Q: What does DLPNO-CCSD(T)/CBS//B3LYP-D4 plus ωB97M-V/SMD solvation with no outer waters and a literature proton hydration energy give for the aqueous-phase deprotonation [Co(C₂H₃N₃)(H₂O)₅]³⁺ → [Co(C₂H₃N₃)(OH)(H₂O)₄]²⁺ + H⁺ (ligand, in any protonation state: 1,2,4-triazole) (remark: the same calculation in ωB97M-V/SMD missed its lab check; the method's mean absolute error on like measurements is 4.4 log units)?
A: The −log₁₀ K_a (T = 25 °C) is -6.4.

Task: estimate the r2SCAN-D4/SMD//B3LYP-D4 with 12 explicit outer waters result for the reaction [VO(OH)(H₂O)₄]²⁺ ⇌ [VO₂(H₂O)₄]⁺ + H⁺ in aqueous solution (remark: the same calculation in ωB97M-V/SMD missed its lab check; the method's mean absolute error on like measurements is 2.6 log units).
Answer: −log₁₀ K_a (T = 25 °C) -3.6

Task: estimate the PBE0-D3(BJ)/SMD//B3LYP-D4 with 12 explicit outer waters result for the reaction [Mn(OH)₃(H₂O)₃](aq) ⇌ [Mn(OH)₄(H₂O)₂]⁻(aq) + H⁺(aq) (remark: the same calculation in ωB97M-V/SMD missed its lab check; the method's mean absolute error on like measurements is 2.2 log units).
Answer: −log₁₀ K_a (T = 25 °C) 5.6

Q: What does DLPNO-CCSD(T)/CBS//B3LYP-D4 plus ωB97M-V/SMD solvation with no outer waters and a literature proton hydration energy give for the reaction [MoO₂(C₄H₅O₆)(OH)(H₂O)](aq) ⇌ [MoO₂(C₄H₄O₆)(OH)(H₂O)]⁻(aq) + H⁺(aq) (ligand, in any protonation state: L-tartrate) (remark: the same calculation in ωB97M-V/SMD missed its lab check; the method's mean absolute error on like measurements is 4.4 log units)?
A: The −log₁₀ K_a (T = 25 °C) is -0.1.